DFT results

Sn4S3Se5 (space group No. 156) | SevenNet-l3i5 (machine-learned potential) (remark: doubtful: it includes the strain energy of another functional's geometry) | E_f: -0.06 eV per atom
TlTaS3 (space group No. 62) | DFT-PBEsol (remark: doubtful: it includes the strain energy of another functional's geometry) | E_f: -0.80 eV per atom
PbZnSe2 (space group No. 187) | PET-OMat-S (machine-learned potential) (remark: doubtful: it includes the strain energy of another functional's geometry) | E_f: -0.41 eV per atom
211 MAX phase Zr2AlC | SevenNet-0 (machine-learned potential) | E_f: -0.68 eV per atom
Hf3TiAl2C2 (space group No. 187) | DFT-PBEsol | E_f: -0.73 eV per atom
ScInN2 (space group No. 123) | SevenNet-l3i5 (machine-learned potential) | E_f: -0.79 eV per atom
ZrCo3P2 (space group P6/mmm) | DFT-r2SCAN (remark: doubtful: it includes the strain energy of another functional's geometry) | E_f: -0.67 eV per atom
HfTaTi2Si4 (space group No. 47) | vdW-DF-cx (remark: doubtful: it includes the strain energy of another functional's geometry) | E_f: -0.48 eV per atom
Bi2O3 (space group No. 227) | r2SCAN+D4 | E_f: -1.32 eV per atom [measured: Bi2O3 (P21/c): formation enthalpy = -577 kJ/mol (298 K)]
FeSe (space group No. 186) | r2SCAN+rVV10 (remark: doubtful: it includes the strain energy of another functional's geometry) | E_f: 0.20 eV per atom [measured: FeSe (P4/nmm): formation enthalpy = -75.3 kJ/mol (298 K)]
Mn6IrPt (space group P-6m2) | DFT-r2SCAN (remark: doubtful: a missing or small moment may come from starting with too little spin, or none) | E_f: 0.17 eV per atom
TaTiRu3Co3 (space group No. 99) | MACE-MPA-0 (machine-learned potential) | E_f: -0.20 eV per atom
GaAl3P2As2 (space group Pmm2) | DFT-PBE | E_f: -0.51 eV per atom
ScAlN2 (space group Cm) | DFT-r2SCAN | E_f: -1.71 eV per atom
CoPtPdAg (space group No. 47) | DFT-PBE | E_f: 0.13 eV per atom
wurtzite CdSe (space group No. 186) | DFT-PBEsol | E_f: -0.56 eV per atom [measured: formation enthalpy = -147.7 kJ/mol (α, 298.15 K, second-law evaluation, Knudsen effusion vapour pressure)]
TaNbP2 (space group No. 25), ordered Pmm2 structure with 25% unlike-atom pairs | DFT-PBE | E_f: -1.01 eV per atom
Sn3C2Ge (space group I-4m2) | DFT-PBEsol (remark: doubtful: it includes the strain energy of another functional's geometry) | E_f: 0.71 eV per atom
Ag6InSi (space group No. 123) | PET-OMAD-S (machine-learned potential) | E_f: 0.04 eV per atom
B2 NiAl (space group No. 221) | DFT-r2SCAN | E_f: -0.68 eV per atom [measured: formation enthalpy = -28.3 kcal/mol (CsCl type, 298 K)]
CoPt2NiSi4 (space group Pm) | revPBE (remark: doubtful: it includes the strain energy of another functional's geometry) | E_f: -0.56 eV per atom
ZrTi3O8 (space group No. 71) | LAK (remark: doubtful: it includes the strain energy of another functional's geometry) | E_f: -3.47 eV per atom
VSi (space group No. 38) | PBE+D2 (remark: doubtful: it includes the strain energy of another functional's geometry) | E_f: -0.37 eV per atom
Au2Sb (space group No. 129) | PET-OMat-S (machine-learned potential) | E_f: 0.00 eV per atom